Crystal; Symmetry; System; Functional; Remark; Result
α-Ti; P63/mmc; Al on Ti's site; RPBE; the same calculation in PBEsol missed its lab check; "minimum principal component of the elastic dipole tensor (positive = expansive) -1.9 eV; intermediate eigenvalue of the elastic dipole tensor (positive for lattice expansion) -1.9 eV; highest principal component of the elastic dipole tensor, P_max (positive for expansion of the host) -1.0 eV"
wurtzite AlN; -; Ru_Al defect, in its lowest form at each charge; r²SCAN; not checked against measurements; "minimum principal component of the elastic dipole tensor for q = 0 (positive = expansive) 0.8 eV; intermediate principal elastic dipole component, charge 0 (sign convention: positive = expansive) 6.5 eV; highest principal component of the elastic dipole tensor, P_max (charge state 0, positive for expansion of the host) 12.0 eV"
bixbyite In2O3; Ia-3; Ni_In defect, in its lowest form at each charge; r²SCAN; "the supercell may bias an open shell's anisotropy; not checked against measurements"; "minimum eigenvalue of the elastic dipole tensor P(q = -1), electron chemical potential at the VBM (positive for a defect that expands the host) -6.0 eV; middle eigenvalue of the elastic dipole tensor, charge state -1, EF at the valence band maximum (positive for lattice expansion) -6.0 eV; elastic dipole tensor, max. principal value (q = -1, EF at VBM, > 0 for expansion) -5.4 eV"
4H-SiC; -; nearest-neighbor F_C–As_Si pair, in its lowest form at each charge; DD-r2SCAN; not checked against measurements; "minimum principal component of the elastic dipole tensor for q = 0 (positive = expansive) -6.4 eV; intermediate principal elastic dipole component, charge 0 (sign convention: positive = expansive) 16.2 eV; highest principal component of the elastic dipole tensor, P_max (charge state 0, positive for expansion of the host) 28.9 eV"